α-cristobalite SiO₂(101) surface with a single-silanol density of 4.9 nm⁻², reaction Hf-O-H* + AlMe3 → Hf-O-AlMe2* + CH4 (next cycle's ligand exchange; following O-H* + HfCl4 → O-HfCl3* + HCl and then O-HfCl3* + H2O → O-HfCl2(OH)* + HCl and then O-HfCl2(OH)* + H2O → O-HfCl(OH)2* + HCl and then O-HfCl(OH)2* + H2O → O-Hf(OH)3* + HCl; the grafted Hf is bonded to one O and one OH of the surface), 1.63 nm² cell
functional: transition-state theory on ωB97M-V//r2SCAN+rVV10
remark: r2SCAN+rVV10 missed its lab check on barriers
log10(k/s⁻¹) from the adsorbed state at 100 °C: 3.7
log10(k/s⁻¹) from the adsorbed state at 200 °C: 5.6
log10(k/s⁻¹) from the adsorbed state at 300 °C: 6.9
log10(k/s⁻¹) from the adsorbed state at 400 °C: 7.8

Cl-covered Ge(001)-2×1, reaction Si (second layer) + Ge (top layer) → Si (top layer) + Ge (second layer) (direct exchange between the top two layers; the two bonded atoms swap places directly, with no adatom or vacancy to help), 2.56 nm² cell
functional: transition-state theory on rev-vdW-DF2//r2SCAN+rVV10
remark: not checked against measurements
log₁₀ of the first-order rate constant for barrier crossing at 300 °C, in s⁻¹: -4.4
log₁₀ of the first-order rate constant for barrier crossing at 400 °C, in s⁻¹: -1.7
log₁₀ of the first-order rate constant for barrier crossing at 500 °C, in s⁻¹: 0.3

bare silicon (001) wafer surface, 2×1 reconstructed, reaction SiCl4(g) → SiCl3* + Cl* (dissociative adsorption; the two halves go to the two atoms of one dimer) at whichever two nearby dimer atoms give the lowest path (bare Si and bare Si), 2.36 nm² cell
functional: transition-state theory on rev-vdW-DF2//r2SCAN+rVV10
remark: r2SCAN+rVV10 missed its lab check on barriers
log10(k/s⁻¹) from the adsorbed state at 800 °C: 10.6
log10(k/s⁻¹) from the adsorbed state at 1000 °C: 10.8

hydrogen-covered 4H-SiC(0001̄), reaction H* + H* → H2(g) (recombinative desorption) at two neighbouring top atoms (C-H and C-H), 0.98 nm² cell
functional: transition-state theory on rev-vdW-DF2//r2SCAN+rVV10
remark: r2SCAN+rVV10 missed its lab check on barriers; a spin crossing wasn't calculated
log₁₀ of the first-order rate constant for barrier crossing at 1100 °C, in s⁻¹: -0.6
log₁₀ of the first-order rate constant for barrier crossing at 1350 °C, in s⁻¹: 1.7
log₁₀ of the first-order rate constant for barrier crossing at 1600 °C, in s⁻¹: 3.5

otherwise unpassivated Ge(001)-(2×1), reaction BH* → B* + H* (decomposition of an adsorbed fragment; the group's H moves to a surface Ge atom that is bonded to its site) bridging neighbouring atoms of two dimers in one row (Ge and Ge), 2.56 nm² cell
functional: transition-state theory on HSE06-D3(BJ)//r2SCAN+rVV10
remark: r2SCAN+rVV10 missed its lab check on barriers; a higher saddle may lie on the way; other bonds change too; the surface rearranged as it relaxed
log₁₀ of the first-order rate constant for barrier crossing at 300 °C, in s⁻¹: -4.1
log₁₀ of the first-order rate constant for barrier crossing at 400 °C, in s⁻¹: -1.5
log₁₀ of the first-order rate constant for barrier crossing at 500 °C, in s⁻¹: 0.5

bare GaN(101̄0) surface, reaction NH3(g) → NH2* + H* (dissociative adsorption; NH2 goes to the Ga atom and H to the N atom) at two bonded surface atoms (bare Ga and bare N), 1.32 nm² cell
functional: transition-state theory on HSE06-D3(BJ)//r2SCAN+rVV10
remark: r2SCAN+rVV10 missed its lab check on barriers
log10(k/s⁻¹) from the adsorbed state at 700 °C: 9.5
log10(k/s⁻¹) from the adsorbed state at 900 °C: 10.1
log10(k/s⁻¹) from the adsorbed state at 1100 °C: 10.6